Calculated properties

compound; method; remark; result
glassy Hf₀.₇Ga₀.₃O₁.₈₅; r2SCAN+rVV10; "a learned potential made the glass; this method failed its lab check; its conductivities tend to be low"; "Allen-Feldman thermal conductivity (100 K) 0.401 W/(m K); Allen-Feldman thermal conductivity (150 K) 0.550 W/(m K); Allen-Feldman thermal conductivity (200 K) 0.661 W/(m K); Allen-Feldman thermal conductivity (250 K) 0.742 W/(m K); Allen-Feldman thermal conductivity (400 K) 0.876 W/(m K); Allen-Feldman thermal conductivity (500 K) 0.917 W/(m K)"
glassy Si–Te (25 at.% Si and 75 at.% Te); r2SCAN+rVV10; "a learned potential made the glass; this method failed its lab check; its conductivities tend to be low"; "Allen-Feldman thermal conductivity (100 K) 0.102 W/(m K); Allen-Feldman thermal conductivity (150 K) 0.107 W/(m K); Allen-Feldman thermal conductivity (200 K) 0.109 W/(m K); Allen-Feldman thermal conductivity (250 K) 0.110 W/(m K); Allen-Feldman thermal conductivity (400 K) 0.112 W/(m K); Allen-Feldman thermal conductivity (500 K) 0.112 W/(m K)"
amorphous Si10As5Te50S35; r2SCAN+rVV10; "a learned potential made the glass; the alloy has partly unmixed; this method failed its lab check; its conductivities tend to be low"; Allen-Feldman thermal conductivity (600 K) 0.139 W/(m K)
glassy Ga₀.₃₈In₀.₃₄Zn₀.₂₈O₁.₃₆; r2SCAN+rVV10; "a learned potential made the glass; this method failed its lab check; its conductivities tend to be low"; Allen-Feldman thermal conductivity (600 K) 0.833 W/(m K)